DFT results

crystal	system	method	remark	thermochemical threshold energy at 0 K [eV]
dissociative electron ionisation of an isolated WO2H2 molecule giving neutral W(O)H2, O⁺ and 2 outgoing electrons	-	CCSD(T)//ωB97X-D3(BJ)	not checked against measurements; a large triples correction	21.03
gas-phase dissociative electron attachment e⁻ + Me-amd → CH3NC(CH3)NCH2⁻ + H	parent molecule: the neutral radical of the N,N'-dimethylacetamidinato ligand	PBE0-D3(BJ)//ωB97X-D3(BJ)	not checked against measurements	1.58
gas-phase dissociative electron attachment e⁻ + SnMe(OMe) → SnMe⁻ + OCH3	-	r2SCAN-D4//ωB97X-D3(BJ)	not checked against measurements	2.19
gas-phase dissociative electron attachment e⁻ + Ga(tBu)3 → Ga(tBu)2 + tBu⁻	-	ωB97M-V//ωB97X-D3(BJ)	not checked against measurements	2.70
gas-phase ion-pair formation e⁻ + GeMeI → GeMe⁺ + I⁻ + e⁻	-	PBE0-D3(BJ)//ωB97X-D3(BJ)	not checked against measurements	7.00
gas-phase dissociative electron attachment e⁻ + iBu → CH3CH(CH)CH3 + H⁻	parent molecule: isobutyl radical	r2SCAN-D4//ωB97X-D3(BJ)	not checked against measurements	3.79
gas-phase dissociative ionization e⁻ + GaMe2I → GaMe2 + I⁺ + 2 e⁻	-	CCSD(T)//ωB97X-D3(BJ)	not checked against measurements	13.67
the gas-phase ion-pair formation e⁻ + Mo(NMe2)3 → Mo(NMe2)2⁺ + NMe2⁻ + e⁻	-	B2GP-PLYP-D3(BJ)//ωB97X-D3(BJ)	not checked against measurements	8.47
dissociative electron capture by gaseous Rh(CO)(N2) to form the Rh(CO)⁻ anion and neutral N2	-	CCSD(T)//ωB97X-D3(BJ)	not checked against measurements; some of this molecule's thresholds have a large triples correction	-0.63
dissociative electron capture by gaseous B(SH)3 to form the B(SH)2⁻ anion and neutral SH	-	PBE0-D3(BJ)//ωB97X-D3(BJ)	not checked against measurements	3.21
gas-phase electron-impact dissociative ionization e + SbI2 → SbI⁺ + I + 2e	-	ωB97M-V//ωB97X-D3(BJ)	not checked against measurements	9.96
dissociative electron ionisation of an isolated LaH3 molecule giving neutral LaH2, H⁺ and 2 outgoing electrons	-	r2SCAN-D4//ωB97X-D3(BJ)	not checked against measurements	16.40